Computed values

| Compound | Symmetry | System | Theory | Remark | Result |
|---|---|---|---|---|---|
| rhombohedral K4Er3ScO8 | R-3m | erbium vacancy | HSE06 | 4f levels left out | transition level above valence band (-2/-3) 1.58 eV; transition level below conduction band (-2/-3) 3.92 eV |
| rhombohedral BiInSe3 | R3m | native selenium interstitial | r2SCAN+rVV10 with HSE06 band edges | further charges may be stable | transition level above valence band (0/-2) 1.19 eV; transition level below conduction band (0/-2) 0.03 eV |
| monoclinic Hf3SnO8 | P2 | antimony dopant on a tin site | HSE06 | - | transition level above valence band (+1/-1) 3.88 eV; transition level below conduction band (+1/-1) 1.63 eV |
| orthorhombic Sr(OH)2 | Pnma | oxygen vacancy, multiplicity 4, Wyckoff letter c, fractional position 0.37, 0.25, 0.87 | r2SCAN with HSE06 band edges | further charges may be stable | transition level above valence band (+2/0) 3.08 eV; transition level below conduction band (+2/0) 2.84 eV |
| wittichenite (BiCu3S3) | - | fluorine dopant on a sulfur site, at (0.09, 0.81, 0.43), Wyckoff 4a | r2SCAN with HSE06 band edges | - | transition level above valence band (+1/-1) 1.04 eV; transition level below conduction band (+1/-1) 0.67 eV |
| rhombohedral CaSi(BO3)2 | R-3 | holmium dopant on a calcium site | r2SCAN with HSE06 band edges | 4f levels left out | transition level above valence band (+1/0) 6.69 eV; transition level below conduction band (+1/0) 1.16 eV; transition level above valence band (0/-1) 6.78 eV; transition level below conduction band (0/-1) 1.07 eV; transition level above valence band (-1/-2) 7.24 eV; transition level below conduction band (-1/-2) 0.61 eV |
| orthorhombic BaAl4S7 | Pmn2_1 | antisite sulfur on the aluminum sublattice, Wyckoff position 4b at (0.25, 0.18, 0.42) | DD-RSH-CAM | further charges may be stable | transition level above valence band (0/-1) 1.76 eV; transition level below conduction band (0/-1) 3.16 eV; transition level above valence band (-1/-3) 2.93 eV; transition level below conduction band (-1/-3) 2.00 eV |
| tetragonal DyNbO4 | I4_1/a | antisite dysprosium on the niobium sublattice | r2SCAN with HSE06 band edges | 4f levels left out | transition level above valence band (-1/-2) 1.30 eV; transition level below conduction band (-1/-2) 4.16 eV |
| double perovskite Sr2YSbO6 | - | nitrogen dopant on an oxygen site, site multiplicity 4, Wyckoff letter e, coordinates 0.27 0.7 0.04 | HSE06 | - | transition level above valence band (+1/0) 1.47 eV; transition level below conduction band (+1/0) 4.30 eV; transition level above valence band (0/-1) 2.46 eV; transition level below conduction band (0/-1) 3.31 eV |
| monoclinic Ho2Si4CN6 | P2_1/c | antisite carbon on the nitrogen sublattice, site multiplicity 4, Wyckoff letter e, coordinates 0.46 0.71 0.99 | HSE06 | 4f levels left out | transition level above valence band (+1/0) 0.30 eV; transition level below conduction band (+1/0) 4.12 eV; transition level above valence band (0/-1) 1.49 eV; transition level below conduction band (0/-1) 2.93 eV |
| Zn2SeS | R3m | interstitial S | r2SCAN with HSE06 band edges | - | transition level above valence band (+1/0) 0.30 eV; transition level below conduction band (+1/0) 2.32 eV |
| tetragonal MgBeSn2P4 | I-4 | lithium dopant on a beryllium site | r2SCAN with HSE06 band edges | - | transition level above valence band (0/-1) 0.05 eV; transition level below conduction band (0/-1) 1.82 eV |
| zinc-blende Si0.5Ge0.5 | - | defect pair of fluorine in an interstitial position and fluorine in an interstitial position, ordered alloy | HSE06 | F_i–F_i(0) can rearrange into a lower defect; at or just beyond a band edge in HSE06 | transition level above valence band (0/-2) 1.09 eV; transition level below conduction band (0/-2) 0.00 eV |
| wurtzite AlN | P6_3mc | defect pair of a zinc dopant on an aluminum site and a calcium dopant on an aluminum site | PBE0 | - | transition level above valence band (+1/0) 0.78 eV; transition level above valence band (0/-1) 1.28 eV; transition level above valence band (-1/-2) 2.35 eV |
| orthorhombic Cs3IO5 | Cmcm | strontium dopant on a cesium site, site multiplicity 8, Wyckoff letter e, coordinates 0.27 0 0 | r2SCAN with HSE06 band edges | - | transition level above valence band (+1/0) 2.78 eV; transition level below conduction band (+1/0) 1.20 eV; transition level above valence band (0/-1) 3.12 eV; transition level below conduction band (0/-1) 0.86 eV |
| wurtzite ZnTe | P63mc | Zn on Te's site | r2SCAN+rVV10 with HSE06 band edges | - | transition level above valence band (-1/-2) 1.72 eV; transition level below conduction band (-1/-2) 0.62 eV |